Calculated properties

compound, symmetry, system, functional, remark, result
MgSnBr6, "R-3, #148", -, HISS+SOC, -, theoretical smallest direct gap 2.721 eV
TiCoGe, "P-62m, #189", under biaxial strain of +1.2% in the (0001) plane, DFT-PBEsol, without LO-TO splitting, highest Γ-point phonon frequency 315 cm^-1
GaAl2B2N5, "Imm2, #44", at a pressure of 4 GPa, PET-OMAD-S (machine-learned potential), -, "mean phonon thermal conductivity κ_ph at a temperature of 300 K 58.15 W m⁻¹ K⁻¹; κ_l,avg (300 K, no isotope scattering) 60.88 W m⁻¹ K⁻¹"
Co4AlIn2Ge, Pmmm, +3% biaxial strain in the (001) plane, DFT (r2SCAN), -, cell parameter a 3.092 Å; length of lattice vector b 4.350 Å; c-axis lattice parameter 8.277 Å; D_calc 8.427 g/cm³; mean distance to the closest neighbouring atom 2.546 Å; shortest Co nearest-neighbour distance 2.473 Å